{"formula": "triclinic ordered WGe₀.₈Si₁.₂", "sg": "P1", "case": "Sb_Ge (site 4 of 4), 1 in every 8 substituted", "xc": "DFT-PBE", "remark": "doubtful: it includes the strain energy of another functional's geometry", "substitution energy E_sub [eV]": 1.71}
{"formula": "NaNbO3", "sg": "R3c", "case": "Zr substituting for Nb, 1 in 6", "xc": "DFT-PBE", "substitution energy E_sub [eV]": 0.69}
{"formula": "LiHg3", "sg": "P63/mmc", "case": "In substituting for Li, under +1.2% of biaxial strain in the (0001) plane, 1 in 6", "xc": "DFT-PBEsol", "substitution energy E_sub [eV]": 1.10}
{"formula": "monoclinic Zr₄PtPd₃Si₄", "sg": "Pm", "case": "Sc_Zr (site 2 of 4), 1 in every 8 substituted", "xc": "PET-OMat-S (machine-learned potential)", "substitution energy E_sub [eV]": 0.05}
{"formula": "Ge2SbGaTe5", "sg": "P3m1", "case": "Pb substituting for Sb, 1 in 4", "xc": "rev-vdW-DF2", "substitution energy E_sub [eV]": -0.26}
{"formula": "WC-type NbN", "case": "P_N, 1 in every 18 substituted", "xc": "DFT-r2SCAN", "remark": "doubtful: it includes the strain energy of another functional's geometry", "substitution energy E_sub [eV]": 2.88}
{"formula": "orthorhombic ordered InP₀.₅As₀.₅", "sg": "Pmn2₁", "case": "Si_As, 1 in every 8 substituted", "xc": "AM05", "remark": "doubtful: it includes the strain energy of another functional's geometry", "substitution energy E_sub [eV]": 1.54}
{"formula": "beta-AgMgSb", "sg": "P4/nmm", "case": "Bi_Sb, 1 in every 8 substituted", "xc": "revPBE", "remark": "doubtful: it includes the strain energy of another functional's geometry", "substitution energy E_sub [eV]": 0.17}
{"formula": "tetragonal ZrO₂", "case": "P_O, 1 in every 16 substituted", "xc": "MACE-MPA-0 (machine-learned potential)", "substitution energy E_sub [eV]": 7.59}
{"formula": "tetragonal ThNi₂B₂C", "sg": "I4/mmm", "case": "Cu_Ni, 1 in every 10 substituted", "xc": "DFT-PBEsol", "substitution energy E_sub [eV]": 0.79}
{"formula": "Pd2In3", "sg": "P-3m1", "case": "Zn substituting for In (11-fold site), 1 in 18", "xc": "PET-MAD-S 1.6 (machine-learned potential)", "substitution energy E_sub [eV]": 0.32}
{"formula": "InGaAl2N4", "sg": "Pm", "case": "Hg substituting for Ga, 1 in 4", "xc": "DFT-PBE", "remark": "doubtful: it includes the strain energy of another functional's geometry", "substitution energy E_sub [eV]": 4.52}